Within HISS + one-dimensional multiphonon theory with HSE06 coupling, an O interstitial (O_i) in monoclinic HfO2 (total magnetic moment 1 μB for q = -1 and 0 μB for q = -2) (remark: one charge is never the lowest (negative U); such values missed their lab check badly, and real capture can be far faster) is found to have a direct multiphonon capture cross-section at 300 K (electron capture at charge -1) of 3e-22 cm².
Mo on Si's site in diamond cubic Si in Fd-3m (net spin 2 μB at charge 0 and 1 μB at charge -1) was studied in HSE06 + one-dimensional multiphonon theory (remark: such values missed their lab check badly, and real capture can be far faster), where its direct multiphonon capture cross-section at 300 K (electron capture at charge 0) equals 1.3e-15 cm², its direct multiphonon capture cross-section at 150 K (electron capture at charge 0) equals 2.2e-15 cm², its direct multiphonon capture cross-section at 450 K (electron capture at charge 0) equals 9e-16 cm², its direct multiphonon capture coefficient at 300 K (electron capture at charge 0) equals 2.7e-08 cm³/s and its activation energy of the capture cross-section near 300 K (electron capture at charge 0) equals -0.02 eV.
Interstitial W in wurtzite GaN in P63mc (net spin 1 μB at charge +3 and 2 μB at charge +2, in a metastable form at charge +2) was studied in r2SCAN + one-dimensional multiphonon theory with HSE06 coupling (remark: from an extrapolated curve; near or past the s-wave limit, so it only shows fast capture; depends on where the coupling is taken; such values missed their lab check badly, and real capture can be far faster), where its direct multiphonon capture cross-section at 300 K (electron capture at charge +3) equals 8.2e-13 cm².
N on O's site in InGaZnO4 in P2/m (with its cations ordered, on the O site with 2 Ga + 2 Zn neighbours at a mean 1.99 Å, net spin 2 μB at charge +3 and 1 μB at charge +2) was studied in HSE06 + one-dimensional multiphonon theory (remark: one charge is never the lowest (negative U); the spin is unsure; an unsure charge correction; from an extrapolated curve; other routes probably dominate; depends on where the coupling is taken; such values missed their lab check badly, and real capture can be far faster), where its direct multiphonon capture cross-section at 300 K (electron capture at charge +3) equals 1.7e-15 cm², its direct multiphonon capture cross-section at 150 K (electron capture at charge +3) equals 2.7e-15 cm², its direct multiphonon capture cross-section at 450 K (electron capture at charge +3) equals 1.3e-15 cm², its direct multiphonon capture coefficient at 300 K (electron capture at charge +3) equals 4e-08 cm³/s and its activation energy of the capture cross-section near 300 K (electron capture at charge +3) equals -0.02 eV.
Sb on the N site (SbN) in beta-Si3N4 (N site surrounded by 3 Si atoms averaging 1.74 Å away, m_tot(q = -1) = 1 μB, m_tot(q = -2) = 0 μB, q = -2 not in its ground-state configuration) was studied in HSE06 + one-dimensional multiphonon theory (remark: it has rearranged away from the named sites; one charge is never the lowest (negative U); such values missed their lab check badly, and real capture can be far faster), where its direct multiphonon capture cross-section at 300 K (electron capture at charge -1) equals 9.9e-17 cm², its direct multiphonon capture cross-section at 150 K (electron capture at charge -1) equals 1.6e-17 cm², its direct multiphonon capture cross-section at 450 K (electron capture at charge -1) equals 2.1e-16 cm², its direct multiphonon capture coefficient at 300 K (electron capture at charge -1) equals 1.4e-09 cm³/s and its activation energy of the capture cross-section near 300 K (electron capture at charge -1) equals 0.05 eV.
The P–H complex (P_Si–H_i) in 4H-SiC (at the k site of the Si sublattice, magnetization 0 μB (charge state +2) and 1 μB (charge state +1), metastable geometry in charge state +1) was studied in HSE06 + one-dimensional multiphonon theory (remark: one charge is never the lowest (negative U); it has rearranged away from the named sites; the pair isn't bound at some charges; one vibration describes it poorly; from an extrapolated curve; near or past the s-wave limit, so it only shows fast capture; such values missed their lab check badly, and real capture can be far faster), where its direct multiphonon capture cross-section at 300 K (electron capture at charge +2) equals 1.7e-12 cm², its direct multiphonon capture cross-section at 150 K (electron capture at charge +2) equals 3.4e-12 cm², its direct multiphonon capture cross-section at 450 K (electron capture at charge +2) equals 1.1e-12 cm², its direct multiphonon capture coefficient at 300 K (electron capture at charge +2) equals 3.3e-05 cm³/s and its activation energy of the capture cross-section near 300 K (electron capture at charge +2) equals -0.03 eV.
Within DD-r2SCAN + one-dimensional multiphonon theory with HSE06 coupling, Fe on the Al site (FeAl) in α-Al2O3 (total spin moment of 4 μB in the +1 charge state and 5 μB in the 0 charge state, with a metastable structure in the +1 charge state) (remark: from an extrapolated curve; other routes probably dominate; such values missed their lab check badly, and real capture can be far faster) is found to have a direct multiphonon capture cross-section at 300 K (hole capture at charge 0) of 6.4e-19 cm².
Within HSE06 + one-dimensional multiphonon theory, Li on Ga's site in β-Ga2O3 in C2/m (on the Ga site with 4 O neighbours at a mean 1.84 Å, net spin 1 μB at charge -1 and 0 μB at charge -2, in a metastable form at charge -2) (remark: depends on where the coupling is taken; such values missed their lab check badly, and real capture can be far faster) is found to have a direct multiphonon capture cross-section at 300 K (electron capture at charge -1) of 3.2e-22 cm², a direct multiphonon capture cross-section at 150 K (electron capture at charge -1) of 3.6e-23 cm², a direct multiphonon capture cross-section at 450 K (electron capture at charge -1) of 1.4e-21 cm², a direct multiphonon capture coefficient at 300 K (electron capture at charge -1) of 7.2e-15 cm³/s and an activation energy of the capture cross-section near 300 K (electron capture at charge -1) of 0.09 eV.
Within HSE06 + one-dimensional multiphonon theory, Li on In's site in bixbyite In2O3 in Ia-3 (on the In site with 6 O neighbours at a mean 2.19 Å, net spin 1 μB at charge -1 and 0 μB at charge -2) (remark: one charge is never the lowest (negative U); the carrier changes its orbital on the way; the host also self-traps holes; from an extrapolated curve; near or past the s-wave limit, so it only shows fast capture; such values missed their lab check badly, and real capture can be far faster) is found to have a direct multiphonon capture cross-section at 300 K (hole capture at charge -2) of 1.3e-13 cm², a direct multiphonon capture cross-section at 150 K (hole capture at charge -2) of 1.6e-13 cm², a direct multiphonon capture cross-section at 450 K (hole capture at charge -2) of 1.1e-13 cm², a direct multiphonon capture coefficient at 300 K (hole capture at charge -2) of 6.6e-07 cm³/s and an activation energy of the capture cross-section near 300 K (hole capture at charge -2) of -0.01 eV.
A Fe interstitial (Fe_i) in alpha-quartz SiO2 in P3_221, trigonal (total spin moment of 3 μB in the -1 charge state and 2 μB in the -2 charge state, with a metastable structure in the -1 charge state) was studied in HISS + one-dimensional multiphonon theory with HSE06 coupling (remark: a real capture probably passes through an excited state; the repulsion is overstated; such values missed their lab check badly, and real capture can be far faster), where its direct multiphonon capture cross-section at 300 K (electron capture at charge -1) equals 4.5e-19 cm².